According to r2SCAN meta-GGA, MgMo2O7 (magnesium dimolybdate) (space group P21/c) has a D_calc of 3.44 g/cc, an energy above the convex hull of competing phases of 6 meV atom⁻¹ and an atomisation energy per atom of 5.60 eV/atom.
At the r2SCAN meta-GGA level, MgSc3GeN5 (space group Cmc21) shows a D_calc of 4.41 g/cc and an atomisation energy per atom of 5.69 eV/atom.
According to r2SCAN+rVV10, KInSe2 (space group C2/c) has a D_calc of 4.14 g/cc, an energy above the convex hull of competing phases of 13 meV atom⁻¹ and an atomisation energy per atom of 3.34 eV/atom.
According to r2SCAN meta-GGA, Li4AlBO2N2 (space group Pmmn) has a D_calc of 2.02 g/cc, an energy above the convex hull of competing phases of 50 meV atom⁻¹ and an atomisation energy per atom of 4.88 eV/atom.
According to r2SCAN meta-GGA, ScGaO2 (space group P21/m) has a D_calc of 4.48 g/cc, an energy above the convex hull of competing phases of 130 meV atom⁻¹, an atomisation energy per atom of 5.86 eV/atom and a density of states at the Fermi level of 0.06 per eV per atom.
At the r2SCAN+rVV10 level, NbVO4F2 (space group P63/mmc) shows a D_calc of 3.11 g/cc, an energy above the convex hull of competing phases of 180 meV atom⁻¹ and an atomisation energy per atom of 5.83 eV/atom.
At the r2SCAN+rVV10 level, Sc3TiMnP5 (space group P63/mmc) shows a D_calc of 3.81 g/cc, an energy above the convex hull of competing phases of 30 meV atom⁻¹, an atomisation energy per atom of 5.26 eV/atom and a density of states at the Fermi level of 0.25 per eV per atom.
At the r2SCAN+rVV10 level, AlSnAsO4 (space group Pmc21) shows a D_calc of 5.16 g/cc, an energy above the convex hull of competing phases of 88 meV atom⁻¹ and an atomisation energy per atom of 5.20 eV/atom.
According to r2SCAN meta-GGA, GdNbSiN4 (space group Pnma) has a D_calc of 5.89 g/cc, an energy above the convex hull of competing phases of 151 meV atom⁻¹ and an atomisation energy per atom of 6.18 eV/atom.
According to r2SCAN meta-GGA, Be3P2 (beryllium phosphide) (space group P42/nmc) has a D_calc of 2.24 g/cc and an atomisation energy per atom of 3.96 eV/atom. Experiment gives Be3P2 (α, Ia-3) a density of 2.25 g/cm³.
According to r2SCAN meta-GGA, Li6O2(O2) (space group P3112) has a D_calc of 1.94 g/cc, an energy above the convex hull of competing phases of 92 meV atom⁻¹ and an atomisation energy per atom of 3.79 eV/atom.
At the r2SCAN meta-GGA level, AuF2 (gold difluoride) (space group Immm) shows a D_calc of 7.99 g/cc, an energy above the convex hull of competing phases of 103 meV atom⁻¹ and an atomisation energy per atom of 2.66 eV/atom.
According to r2SCAN meta-GGA, ZrO2 (zirconia) (space group P21/m) (spin polarization neglected) has a D_calc of 5.77 g/cc and an atomisation energy per atom of 7.51 eV/atom. Experiment gives ZrO2 (monoclinic, P21/c) a cohesive energy of 7.63 eV per atom (atomization enthalpy at 298 K, thermochemical cycle). Experiment gives ZrO2 (phase not stated) a density of 5.76 g/cm³.
At the r2SCAN+rVV10 level, Bi2CuAlS5 (space group Pnma) shows a D_calc of 5.49 g/cc, an energy above the convex hull of competing phases of 56 meV atom⁻¹ and an atomisation energy per atom of 3.78 eV/atom.
According to r2SCAN meta-GGA, ScHf3N5 (space group Cmcm) has a D_calc of 9.99 g/cc, an energy above the convex hull of competing phases of 26 meV atom⁻¹ and an atomisation energy per atom of 7.15 eV/atom.
According to r2SCAN+U, Mn2InF5 (space group P21) has a D_calc of 4.71 g/cc and an energy above the convex hull of competing phases of 97 meV atom⁻¹.
At the r2SCAN meta-GGA level, SrAu5Al2As (space group Pmmn) shows a D_calc of 11.31 g/cc, an energy above the convex hull of competing phases of 52 meV atom⁻¹, an atomisation energy per atom of 3.74 eV/atom and a density of states at the Fermi level of 0.20 per eV per atom.
According to r2SCAN+rVV10, Sr2Y2Se5 (space group Pnma) has a D_calc of 4.87 g/cc, an energy above the convex hull of competing phases of 25 meV atom⁻¹ and an atomisation energy per atom of 5.18 eV/atom.
According to r2SCAN+U, Fe8V7O24 (space group R3) has a D_calc of 4.91 g/cc and an energy above the convex hull of competing phases of 42 meV atom⁻¹.
According to r2SCAN meta-GGA, CuNbO4 (space group Pbcm) has a D_calc of 5.17 g/cc, an energy above the convex hull of competing phases of 3 meV atom⁻¹ and an atomisation energy per atom of 5.56 eV/atom.
According to r2SCAN+U, CoWO3(BO3) (space group P-3) has a D_calc of 6.33 g/cc and an energy above the convex hull of competing phases of 96 meV atom⁻¹.
According to r2SCAN+rVV10, Hf4MnCo3 (space group Im-3m) has a D_calc of 12.62 g/cc, an energy above the convex hull of competing phases of 40 meV atom⁻¹, an atomisation energy per atom of 5.96 eV/atom and a density of states at the Fermi level of 0.46 per eV per atom.
At the r2SCAN meta-GGA level, Ga2V5S8 (space group P1) shows a D_calc of 4.02 g/cc, an energy above the convex hull of competing phases of 84 meV atom⁻¹, an atomisation energy per atom of 4.60 eV/atom and a density of states at the Fermi level of 0.05 per eV per atom.
At the r2SCAN+rVV10 level, Pd2Ir2S5 (space group P1) shows a D_calc of 8.42 g/cc, an energy above the convex hull of competing phases of 119 meV atom⁻¹, an atomisation energy per atom of 4.76 eV/atom and a density of states at the Fermi level of 0.16 per eV per atom.
At the r2SCAN meta-GGA level, double perovskite neodymium magnesium titanate shows a D_calc of 6.36 g/cc and an energy above the convex hull of competing phases of -26 meV atom⁻¹.
According to r2SCAN+U, BaCoPtO4 (space group P4/mbm) has a D_calc of 6.33 g/cc, an energy above the convex hull of competing phases of 272 meV atom⁻¹ and a density of states at the Fermi level of 0.22 per eV per atom.
According to r2SCAN meta-GGA, SrRu2Si (space group P21/m) has a D_calc of 5.83 g/cc, an energy above the convex hull of competing phases of 99 meV atom⁻¹, an atomisation energy per atom of 5.15 eV/atom and a density of states at the Fermi level of 0.42 per eV per atom.
At the r2SCAN+rVV10 level, Ni2Sb2Te5 (space group P-3m1) shows a D_calc of 7.26 g/cc, an energy above the convex hull of competing phases of 61 meV atom⁻¹, an atomisation energy per atom of 3.25 eV/atom and a density of states at the Fermi level of 0.43 per eV per atom.
According to r2SCAN+rVV10, Ni4Bi2S (space group P-1) has a D_calc of 9.46 g/cc, an energy above the convex hull of competing phases of 61 meV atom⁻¹, an atomisation energy per atom of 4.09 eV/atom and a density of states at the Fermi level of 0.66 per eV per atom.
According to r2SCAN+rVV10, CoTiW2S6 (space group P63) has a D_calc of 6.78 g/cc, an energy above the convex hull of competing phases of 58 meV atom⁻¹, an atomisation energy per atom of 5.49 eV/atom and a density of states at the Fermi level of 0.08 per eV per atom.
According to r2SCAN+rVV10, PbTiO4 (space group Pbca) has a D_calc of 7.35 g/cc, an energy above the convex hull of competing phases of 14 meV atom⁻¹ and an atomisation energy per atom of 5.43 eV/atom.
According to r2SCAN meta-GGA, half-Heusler zirconium nickel tin has a D_calc of 7.81 g/cc, an energy above the convex hull of competing phases of -204 meV atom⁻¹ and an atomisation energy per atom of 5.29 eV/atom. In experiments on it, the density is 7.81 g/cm³ (MgAgAs type, X-ray density, X-ray powder diffraction).